Computed values

In3PSb2 (space group I-4m2), +1.5% biaxial strain in the (001) plane, other dimensions held
functional: PBE
lowest zone-center optical phonon frequency (negative if imaginary): 38.08 cm⁻¹

tetragonal VWO5 (space group I4mm), at 7.5 GPa
functional: PBEsol
atomic volume: 16 Å3/atom

hexagonal InGa2N3 (space group P6_3mc), +3% uniaxial strain along [11-20]
functional: PBEsol
atomic volume: 13 Å3/atom

tetragonal ordered Mg0.8Zn0.2O (space group I4/mmm)
functional: rigid-ion Morse (force field)
remark: without LO-TO splitting
highest phonon wavenumber at q = 0 (without LO–TO splitting): 683 cm⁻¹

orthorhombic MoZrN2 (space group Pnnm)
functional: PBE
formation energy per atom: -0.9 eV atom⁻¹

hexagonal Cs2Zn3N2Se (space group P6/mmm)
functional: SevenNet-l3i5 (machine-learned potential)
formation energy per atom: -0.2 eV atom⁻¹

In2GaAlN4 (space group Cm)
functional: r2SCAN
remark: without LO-TO splitting
highest phonon wavenumber at q = 0 (without LO–TO splitting): 699 cm⁻¹

monoclinic Fe2CoPt (space group P2/m)
functional: PBE
mass density: 11.84 g/cm³
average nearest-neighbor distance: 2.618 Å
cell parameter a: 4.512 Å
lattice constant b: 2.658 Å
c-axis lattice parameter: 4.527 Å
angle between the a and c axes of the conventional cell: 109.2 °